DFT results

* hydroxylated monoclinic ZrO2(-111) surface (4.5 bridging OH/nm²), surface Zr atom (bonded to 6 O, and to O of the adsorbate; 1.5 Å below the adsorbate-free surface's top heavy atom; one of 2 alike) beside reacted 2,2,6,6-tetramethyl-3,5-heptanedione (enol) (split into C11H19O2 (on Zr) and H (on O)), adsorbed at an areal density of 0.56/nm²: r2SCAN+rVV10 (remark: other products may be lower) minimum bond distance r_min(Zr–O) 2.06 Å, d_max(Zr–O) 2.35 Å, surface–adsorbate Zr–O bond length 2.35 Å